DFT results

Formula  Space group  System  Method  Remark  Computed E<sub>gap</sub> [eV]  observed
V<sub>5</sub>In intermetallic  Cmmm, orthorhombic  -  HSE06  -  0.00  -
BaErP<sub>2</sub>O<sub>8</sub>  P-3m1, trigonal  -  HSE06  -  0.36  -
SiGe<sub>7</sub>  P-4m2, tetragonal  -  PBEsol  -  0.16  -
Ta2Sn2S7Se  P3m1  at 1 GPa  r²SCAN+D3(BJ)  -  0.00  -
Fe<sub>3</sub>Pt<sub>5</sub>CoNi intermetallic  Pm, monoclinic  -  TM  -  0.00  -
potassium sulfide (K<sub>2</sub>S<sub>5</sub>)  C2/m, monoclinic  -  PBEsol  -  1.44  -
HfTeF2  Pmmn  -  HSE06  -  0.97  -
CrGaB<sub>2</sub>O<sub>6</sub>  R-3, rhombohedral  +1.5% axial strain in the [0001] direction  HSE06  -  5.11  -
C<sub>7</sub>H<sub>8</sub>S  P2<sub>1</sub>, monoclinic  -  HSE06+D3  -  4.84  -
SrAg2SnS3Se  P21  -  HSE06  -  1.07  -
CdH<sub>12</sub>TeO<sub>9</sub>  R3, rhombohedral  -  r2SCAN  -  4.84  -
Nb4Mo8IrRh3  Cm  -3% biaxial strain in the (001) plane  HSE06  -  0.00  -
Cr8InGa  P4/m  +4.5% shear strain between [110] and [001]  MS-B86bl  -  0.00  -
scandium platinum arsenide (ScPt<sub>5</sub>As)  P4/mmm, tetragonal  in the unit cell of ScPt<sub>5</sub>P  r2SCAN  -  0.00  -
magnesium tantalum oxide (Mg<sub>2</sub>TaO<sub>3</sub>)  P-3m1, trigonal  -  MN15-L  -  0.00  -
UCo<sub>4</sub>Pb intermetallic  F-43m, cubic  -  HISS  -  0.00  -
LuBiH<sub>2</sub>O<sub>2</sub>S<sub>2</sub>  Pm, monoclinic  in the unit cell of YLuH<sub>2</sub>O<sub>2</sub>S<sub>2</sub>  HSE06  -  2.66  -
Ba4Cu4TeSSe4  P-1  -  PBEsol0  -  2.38  -
Sn<sub>5</sub>C<sub>4</sub>O  Immm, orthorhombic  under biaxial strain of -1.5% in the (001) plane  HSE06  -  0.00  -
MnPS<sub>3</sub>  C2/m, monoclinic  -  HSE06  -  2.98  optical gap 3.0 eV (monoclinic)
Mg<sub>10</sub>N<sub>4</sub>SeS<sub>3</sub>  P1, triclinic  -  PBEsol  -  1.29  -
Co<sub>5</sub>Pt<sub>6</sub> intermetallic  Immm, orthorhombic  -  HSEsol  doubtful: it relaxed to a cell whose proportions differ from the given one's by over 8%  0.00  -
Sc<sub>2</sub>Al<sub>3</sub>BN<sub>6</sub>  R3, rhombohedral  under biaxial strain of +1% in the (0001) plane  HSE06  -  4.45  -
Ag4Ga5Al  P4/mmm  -  r2SCAN  -  0.00  -